Simulation summary

Within r²SCAN+rVV10 shifted to the HSE06 gap, orthorhombic C$_{12}$H$_{8}$N$_{4}$O [Fdd2] is found to have a direct optical absorption onset E$_{onset}$ at 1 μm⁻¹ of 4.56 eV, a calculated absorption edge offset above E$_{g}$ of 0.05 eV, a direct optical absorption onset E$_{onset}$ at 10 μm⁻¹ of 4.62 eV, an α at 589 nm (direct transitions only) of 0.00 per μm and an ideal PCE at 0.5 μm absorber thickness (direct transitions only) of 0.0 %. Cs2RbYCl6 [Pmmn] was studied in r²SCAN+rVV10 shifted to the HSE06 gap, where its direct optical absorption onset E$_{onset}$ at 1 μm⁻¹ equals 6.61 eV, its calculated absorption edge offset above E$_{g}$ equals 0.26 eV, its direct optical absorption onset E$_{onset}$ at 10 μm⁻¹ equals 6.75 eV, its α at 589 nm (direct transitions only) equals 0.00 per μm and its ideal PCE at 0.5 μm absorber thickness (direct transitions only) equals 0.0 %. Within r²SCAN+rVV10 shifted to the HSE06 gap, rhombohedral Cu1 K3 S2 [R$\bar{3}$c] is found to have a direct optical absorption onset E$_{onset}$ at 1 μm⁻¹ of 4.12 eV, a calculated absorption edge offset above E$_{g}$ of 0.74 eV, a direct optical absorption onset E$_{onset}$ at 10 μm⁻¹ of 4.50 eV, an α at 589 nm (direct transitions only) of 0.00 per μm and an ideal PCE at 0.5 μm absorber thickness (direct transitions only) of 0.1 %. Cd2(PO4)(OH) [P-1] was studied in r²SCAN shifted to the HSE06 gap, where its direct optical absorption onset E$_{onset}$ at 1 μm⁻¹ equals 4.82 eV, its calculated absorption edge offset above E$_{g}$ equals 0.75 eV, its direct optical absorption onset E$_{onset}$ at 10 μm⁻¹ equals 6.04 eV, its α at 589 nm (direct transitions only) equals 0.00 per μm and its ideal PCE at 0.5 μm absorber thickness (direct transitions only) equals 0.0 %. Within r²SCAN shifted to the HSE06 gap, monoclinic B4 Eu4 F2 O11 [C2/c] is found to have a direct optical absorption onset E$_{onset}$ at 1 μm⁻¹ of 2.83 eV, a calculated absorption edge offset above E$_{g}$ of 0.02 eV, a direct optical absorption onset E$_{onset}$ at 10 μm⁻¹ of 2.86 eV, an α at 589 nm (direct transitions only) of 0.00 per μm and an ideal PCE at 0.5 μm absorber thickness (direct transitions only) of 6.6 %. Within r²SCAN+rVV10 shifted to the HSE06 gap, RbTmSnCl6 [P312] (remark: 4f levels left out) is found to have a direct optical absorption onset E$_{onset}$ at 1 μm⁻¹ of 4.88 eV, a calculated absorption edge offset above E$_{g}$ of 0.12 eV, a direct optical absorption onset E$_{onset}$ at 10 μm⁻¹ of 4.91 eV, an α at 589 nm (direct transitions only) of 0.00 per μm and an ideal PCE at 0.5 μm absorber thickness (direct transitions only) of 0.0 %. triclinic Sr$_{2}$B$_{5}$O$_{9}$(OH)·H$_{2}$O [P1] was studied in r²SCAN shifted to the HSE06 gap, where its direct optical absorption onset E$_{onset}$ at 1 μm⁻¹ equals 7.35 eV, its calculated absorption edge offset above E$_{g}$ equals 0.40 eV, its direct optical absorption onset E$_{onset}$ at 10 μm⁻¹ equals 8.52 eV, its α at 589 nm (direct transitions only) equals 0.00 per μm and its ideal PCE at 0.5 μm absorber thickness (direct transitions only) equals 0.0 %. Within r²SCAN+U shifted to the HSE06 gap, Rb3Ni2PaO6 [C2/m] is found to have a direct optical absorption onset E$_{onset}$ at 1 μm⁻¹ of 4.90 eV, a calculated absorption edge offset above E$_{g}$ of 0.26 eV, a direct optical absorption onset E$_{onset}$ at 10 μm⁻¹ of 5.61 eV, an α at 589 nm (direct transitions only) of 0.00 per μm and an ideal PCE at 0.5 μm absorber thickness (direct transitions only) of 0.0 %. Within r²SCAN+rVV10 shifted to the HSE06 gap, monoclinic S3 Se1 Sr4 [C2/m] is found to have a direct optical absorption onset E$_{onset}$ at 1 μm⁻¹ of 3.78 eV, a calculated absorption edge offset above E$_{g}$ of 0.51 eV, a direct optical absorption onset E$_{onset}$ at 10 μm⁻¹ of 3.98 eV, an α at 589 nm (direct transitions only) of 0.00 per μm and an ideal PCE at 0.5 μm absorber thickness (direct transitions only) of 0.4 %. monoclinic Mn$_{5}$(HAsO$_{4}$)$_{2}$(AsO$_{4}$)$_{2}$·4H$_{2}$O [C2/c] was studied in r²SCAN+U shifted to the HSE06 gap, where its direct optical absorption onset E$_{onset}$ at 1 μm⁻¹ equals 4.62 eV, its calculated absorption edge offset above E$_{g}$ equals 0.88 eV, its direct optical absorption onset E$_{onset}$ at 10 μm⁻¹ equals 5.80 eV, its α at 589 nm (direct transitions only) equals 0.00 per μm and its ideal PCE at 0.5 μm absorber thickness (direct transitions only) equals 0.0 %. Within r²SCAN+U shifted to the HSE06 gap, orthorhombic Cs1 O7 Rb2 U2 [Cmcm] is found to have a direct optical absorption onset E$_{onset}$ at 1 μm⁻¹ of 4.26 eV, a calculated absorption edge offset above E$_{g}$ of 1.30 eV, a direct optical absorption onset E$_{onset}$ at 10 μm⁻¹ of 4.51 eV, an α at 589 nm (direct transitions only) of 0.00 per μm and an ideal PCE at 0.5 μm absorber thickness (direct transitions only) of 0.3 %. trigonal Br6 Cs1 Np1 V1 [P312] was studied in r²SCAN+U+rVV10 shifted to the HSE06 gap, where its direct optical absorption onset E$_{onset}$ at 1 μm⁻¹ equals 4.42 eV, its calculated absorption edge offset above E$_{g}$ equals 0.67 eV, its direct optical absorption onset E$_{onset}$ at 10 μm⁻¹ equals 4.99 eV, its α at 589 nm (direct transitions only) equals 0.00 per μm and its ideal PCE at 0.5 μm absorber thickness (direct transitions only) equals 0.0 %. monoclinic C$_{9}$H$_{16}$N$_{3}$O$_{2}$P [P2$_{1}$] was studied in r²SCAN+rVV10 shifted to the HSE06 gap, where its direct optical absorption onset E$_{onset}$ at 1 μm⁻¹ equals 5.33 eV, its calculated absorption edge offset above E$_{g}$ equals 0.14 eV, its direct optical absorption onset E$_{onset}$ at 10 μm⁻¹ equals 5.75 eV, its α at 589 nm (direct transitions only) equals 0.00 per μm and its ideal PCE at 0.5 μm absorber thickness (direct transitions only) equals 0.0 %. YFeGe2O7 [C2/m] was studied in r²SCAN+U shifted to the HSE06 gap, where its direct optical absorption onset E$_{onset}$ at 1 μm⁻¹ equals 4.21 eV, its calculated absorption edge offset above E$_{g}$ equals 0.04 eV, its direct optical absorption onset E$_{onset}$ at 10 μm⁻¹ equals 4.40 eV, its α at 589 nm (direct transitions only) equals 0.00 per μm and its ideal PCE at 0.5 μm absorber thickness (direct transitions only) equals 0.0 %. Within r²SCAN shifted to the HSE06 gap, monoclinic Ag1 As1 Ga2 O6 [C2/c] is found to have a direct optical absorption onset E$_{onset}$ at 1 μm⁻¹ of 4.10 eV, a calculated absorption edge offset above E$_{g}$ of 0.93 eV, a direct optical absorption onset E$_{onset}$ at 10 μm⁻¹ of 5.46 eV, an α at 589 nm (direct transitions only) of 0.00 per μm and an ideal PCE at 0.5 μm absorber thickness (direct transitions only) of 0.4 %. monoclinic C$_{5}$H$_{11}$NO$_{2}$S [C2/c] was studied in r²SCAN+rVV10 shifted to the HSE06 gap, where its direct optical absorption onset E$_{onset}$ at 1 μm⁻¹ equals 5.61 eV, its calculated absorption edge offset above E$_{g}$ equals 0.58 eV, its direct optical absorption onset E$_{onset}$ at 10 μm⁻¹ equals 6.94 eV, its α at 589 nm (direct transitions only) equals 0.00 per μm and its ideal PCE at 0.5 μm absorber thickness (direct transitions only) equals 0.0 %. Within r²SCAN shifted to the HSE06 gap, hexagonal Cu1 Ge1 Ho3 S7 [P6$_{3}$] (remark: 4f levels left out) is found to have a direct optical absorption onset E$_{onset}$ at 1 μm⁻¹ of 3.09 eV, a calculated absorption edge offset above E$_{g}$ of 0.28 eV, a direct optical absorption onset E$_{onset}$ at 10 μm⁻¹ of 3.58 eV, an α at 589 nm (direct transitions only) of 0.00 per μm and an ideal PCE at 0.5 μm absorber thickness (direct transitions only) of 3.6 %. Within r²SCAN+rVV10 shifted to the HSE06 gap, triclinic C$_{12}$H$_{22}$N$_{4}$ [P$\bar{1}$] is found to have a direct optical absorption onset E$_{onset}$ at 1 μm⁻¹ of 4.15 eV, a calculated absorption edge offset above E$_{g}$ of 0.00 eV, a direct optical absorption onset E$_{onset}$ at 10 μm⁻¹ of 4.17 eV, an α at 589 nm (direct transitions only) of 0.00 per μm and an ideal PCE at 0.5 μm absorber thickness (direct transitions only) of 0.0 %. triclinic F6 Fe1 Na2 Sn1 [P1] was studied in r²SCAN+U shifted to the HSE06 gap, where its direct optical absorption onset E$_{onset}$ at 1 μm⁻¹ equals 3.98 eV, its calculated absorption edge offset above E$_{g}$ equals 0.55 eV, its direct optical absorption onset E$_{onset}$ at 10 μm⁻¹ equals 4.69 eV, its α at 589 nm (direct transitions only) equals 0.00 per μm and its ideal PCE at 0.5 μm absorber thickness (direct transitions only) equals 0.2 %. orthorhombic Br4 Li1 Na1 Pb1 [Imma] was studied in r²SCAN shifted to the HSE06 gap with spin–orbit coupling, where its direct optical absorption onset E$_{onset}$ at 1 μm⁻¹ equals 3.70 eV, its calculated absorption edge offset above E$_{g}$ equals 0.23 eV, its direct optical absorption onset E$_{onset}$ at 10 μm⁻¹ equals 3.83 eV, its α at 589 nm (direct transitions only) equals 0.00 per μm and its ideal PCE at 0.5 μm absorber thickness (direct transitions only) equals 0.5 %. C11H15N3O3S [P-1] was studied in r²SCAN+rVV10 shifted to the HSE06 gap, where its direct optical absorption onset E$_{onset}$ at 1 μm⁻¹ equals 4.24 eV, its calculated absorption edge offset above E$_{g}$ equals 0.18 eV, its direct optical absorption onset E$_{onset}$ at 10 μm⁻¹ equals 4.24 eV, its α at 589 nm (direct transitions only) equals 0.00 per μm and its ideal PCE at 0.5 μm absorber thickness (direct transitions only) equals 0.0 %. monoclinic Ce1 F7 Tl3 [Cm] was studied in r²SCAN shifted to the HSE06 gap, where its direct optical absorption onset E$_{onset}$ at 1 μm⁻¹ equals 2.96 eV, its calculated absorption edge offset above E$_{g}$ equals 0.03 eV, its direct optical absorption onset E$_{onset}$ at 10 μm⁻¹ equals 3.14 eV, its α at 589 nm (direct transitions only) equals 0.00 per μm and its ideal PCE at 0.5 μm absorber thickness (direct transitions only) equals 5.0 %. RbScF4 [Cmcm] was studied in r²SCAN shifted to the HSE06 gap, where its direct optical absorption onset E$_{onset}$ at 1 μm⁻¹ equals 9.23 eV, its calculated absorption edge offset above E$_{g}$ equals 0.69 eV, its direct optical absorption onset E$_{onset}$ at 10 μm⁻¹ equals 9.30 eV, its α at 589 nm (direct transitions only) equals 0.00 per μm and its ideal PCE at 0.5 μm absorber thickness (direct transitions only) equals 0.0 %. gadolinium aluminate perovskite was studied in r²SCAN shifted to the HSE06 gap, where its direct optical absorption onset E$_{onset}$ at 1 μm⁻¹ equals 6.87 eV, its calculated absorption edge offset above E$_{g}$ equals 0.03 eV, its direct optical absorption onset E$_{onset}$ at 10 μm⁻¹ equals 6.93 eV, its α at 589 nm (direct transitions only) equals 0.00 per μm and its ideal PCE at 0.5 μm absorber thickness (direct transitions only) equals 0.0 %.